r2SCAN predicts that interstitial O near the interfaces of the HfO₂/SiO₂ stack on Si(001) (0.6 Å into the Si from interface 1, the upper (001) face of Si against SiO2, bonded to 2 Si at charge 0, bonded to 2 Si at charge -2) (remark: one site in one model; one charge is only metastable; not converged with the cell's size; the same calculation in HSE06 missed its lab check) has a thermodynamic charge-state transition energy (0/-1) from the top of the silicon valence band of 3.98 eV and a thermodynamic charge-state transition energy (0/-2) from the top of the silicon valence band of 2.28 eV. HSE06 gives a Si monovacancy near the SiO₂/Si(001) interface (model 3) (4.8 Å into the Si from interface 2, at a site bonded to 4 Si) (remark: one site in one model; a nearby site is lower; a lower state of another sort isn't counted; the defect moves or rebonds away from this site; this method missed its lab check) a thermodynamic charge-state transition energy (0/-1) from the top of the silicon valence band of 0.48 eV, an E_CBM(Si) − ε(0/-1) of 0.65 eV, a (0/-1) charge transition level above the a-SiO₂ VBM of 4.64 eV and a trap level (0/-1) below EC of a-SiO₂ of 2.84 eV. TASK predicts that N vacancy close to the Si(001)/Si₃N₄ interface (3.2 Å into the amorphous Si3N4 from interface 1, at a site bonded to 3 Si) (remark: one site in one model; the defect moves or rebonds away from this site; the same calculation in HSE06 missed its lab check) has a thermodynamic charge-state transition energy (+1/-1) from the top of the silicon valence band of 0.29 eV. TASK gives H_i in the interfacial region of Si₄O₅N₂ on Si(001) (5.5 Å into the Si from interface 1, bonded to 2 Si at charge +1, bonded to 1 Si at charge -1) (remark: one site in one model; a metastable level in HSE06; the same calculation in HSE06 missed its lab check) a thermodynamic charge-state transition energy (+1/0) from the top of the silicon valence band of 0.66 eV. HSE06 gives an O vacancy with added 2 H near the interface of HfO2 on Si(001) (0.3 Å into the amorphous HfO2 from interface 1, the upper (001) face of Si against HfO2) (remark: one site in one model; the passivant doesn't stay bonded at the defect; its depth differs with its charge; this method missed its lab check) a thermodynamic charge-state transition energy (+2/0) from the top of the silicon valence band of 0.70 eV.